DFT results

Formula & Symmetry & System & Theory & Density of states N(E) averaged over approximately E$_F$ ± 0.2 eV [states/eV per atom] \\
\hline
InZnPtBa(11$\bar{2}$0) & R3m & 6.7 Å thin film & vdW-DF3-opt2 & 0.492 \\